Calculated properties

Calculations on InOBr [Pmmn, #59] with HSE yield a computed lowest direct bandgap of 3.51 eV, a computed band-gap energy (incl. SOC) of 3.23 eV and a computed direct gap Eg,dir with spin-orbit coupling included of 3.38 eV. With r²SCAN, we obtain for NaSrB5O9 [P21/c] a hole effective mass at 8 degrees from the direction perpendicular to the bc plane of 11 m0, a hole effective mass along the b axis of 13 m0 and a hole effective mass mh* at 8° from [001] of 21 m0. Calculations on Cu3Al [P6_3/mmc, #194] with r²SCAN yield a 3d-projected electron count per Cu site in the occupied bands of 9.7, a barycentre of the filled part of the Cu 3d band referenced to the Fermi energy of -3.54 eV, a 3p-projected electron count per Al site in the occupied bands of 2.8 and a barycentre of the filled part of the Al 3p band referenced to the Fermi energy of -4.05 eV. Calculations on AgRhS2 [P6_3/mmc, #194] with r²SCAN yield a r²SCAN energy gap without spin-orbit interaction of 0.90 eV. Calculations on BaAg2O2 [I41/amd] with r2SCAN shifted to the HSE06 gap yield a long-wavelength limit of the optical refractive index n∞ of 2.25, a high-frequency dielectric constant ε∞ of 5.05, a refractive index n (λ = 589 nm) of 2.36, a birefringence Δn at long wavelengths of 0.013, a birefringence Δn at 589 nm of 0.003 and an Abbe number (νd) of 14. Calculations on SrAu5Sb2 [Immm, #71] with r²SCAN yield a Sb quadrupolar coupling constant CQ (absolute value) of 14.7 MHz and a highest nuclear quadrupole resonance frequency of antimony of 4.19 MHz. Calculations on La3Pd4Ge2 [C2/m, #12] with r²SCAN yield a ρλ along the worst axis of 46.9 ×10⁻¹⁶ Ω m². Calculations on SrY3Al8 [R3m] with r²SCAN yield an abs. cross section per particle volume (small sphere in water, 400–700 nm) of 13 μm²/μm³ and an abs. cross section per particle volume (small sphere in water, 700–1350 nm) of 4.9 μm²/μm³. Calculations on Mg2IrPd [P4/mmm] with r²SCAN (remark: metallic, and in good metals electrons carry most of the heat) yield a bulk/shear modulus ratio of 2.02, a longitudinal sound velocity vL of 4.79 km/s, a transverse sound velocity of 2.62 km/s, a Debye-averaged speed of sound of 2.92 km/s, a T_Debye of 352 K and a minimal lattice thermal conductivity (k_min) of 0.91 W/(m K). Calculations on Ba3Pd2Zn3 [Cmcm, #63] with r²SCAN yield an interband ε2 at 0.5 eV of 72, an interband ε2 at 0.75 eV of 42, an interband ε2 at 1 eV of 32, an interband ε2 at 1.25 eV of 27, an interband ε2 at 1.5 eV of 20 and an interband ε2 at 2 eV of 12. With r²SCAN, we obtain for Hf2MnFe [P4/mmm, #123] a ΔEf of 0.0 eV/atom. Calculations on K4CoIr3S8 [R-3m, #166] with r²SCAN yield a VB1–VB2 splitting of 0.15 eV. With r²SCAN, we obtain for LaIrAsO [P4/nmm] a λ_dip (reflectance) of 400 nm and a dip reflectivity R_dip of 29 %. With r²SCAN, we obtain for LaYSeS [R3m, #160] a volume of 25 A^3/atom. With r²SCAN, we obtain for Sc2MnPt9 [P4/mmm, #123] a net spin moment of 0.4 μ_B/atom. Calculations on CaCuAgSi2 [I-4m2, #119] with r²SCAN yield an interband ε2 at 0.5 eV of 18, an interband ε2 at 0.75 eV of 21, an interband ε2 at 1 eV of 20, an interband ε2 at 1.25 eV of 11, an interband ε2 at 1.5 eV of 10 and an interband ε2 at 2 eV of 7.4. With r2SCAN+rVV10, we obtain for rocksalt HoPo (remark: 4f levels left out) a computed band-gap energy (incl. SOC) of 0.00 eV. With r²SCAN, we obtain for Y3RhIr2ZnIn2 [Amm2, #38] a D(EF) with spin-orbit interaction of 0.66 per eV per atom. With r2SCAN+rVV10, we obtain for Rb3NaU3Se8 [C2/m, #12] a dNN(U–Se) of 2.82 Å, a dNN(Na–Se) of 2.97 Å and a dNN(Rb–Se) of 3.34 Å. With r2SCAN+rVV10, we obtain for LiCSO3F3 [P21/c] a mean atoms-in-molecules (AIM) charge on Li of 0.91 e, a mean atoms-in-molecules (AIM) charge on C of 1.89 e, a mean atoms-in-molecules (AIM) charge on S of 3.49 e, a mean atoms-in-molecules (AIM) charge on O of -1.43 e and a mean atoms-in-molecules (AIM) charge on F of -0.66 e. With r2SCAN+rVV10, we obtain for BaSr3I8 [R-3m, #166] a 5p-projected electron count per Ba site in the occupied bands of 6.0, a centre of gravity of the occupied Ba 5p states with respect to the top of the valence band of -12.12 eV, a 5p-projected electron count per I site in the occupied bands of 5.7 and a centre of gravity of the occupied I 5p states with respect to the top of the valence band of -1.17 eV. With r²SCAN, we obtain for Sc2Ir2GaAl3 [Cm, #8] a dNN(Ir–Al) of 2.49 Å, a dNN(Ir–Ga) of 2.55 Å and a dNN(Sc–Ir) of 2.69 Å. Calculations on Sc3AlO6 [R-3, #148] with r²SCAN yield an ab-plane hole mass of 3.3 m0 and a hole eff. mass (c direction) of 2.2 m0. Calculations on Rb3Tl2NpSe6 [C2/m] with r2SCAN+rVV10 yield a site-resolved magnetic moment (Tl) of 0.04 μ_B and a site-resolved magnetic moment (Np) of 3.08 μ_B.